Experimentally, unstrained MgO (magnesia, Fm-3m) has a band gap of 7.8 eV.
Task: estimate the B3LYP result for magnesium monoxide (+3% [111] uniaxial strain).
Answer: calculated band gap 6.33 eV